Q: What does TM give for a (1 0 0) slab of stannite Cu$_{2}$CdSiTe$_{4}$ (I$\bar{4}$2m, tetragonal) (15.2 Å thick layer)?
A: The ionization energy is 5.3 eV.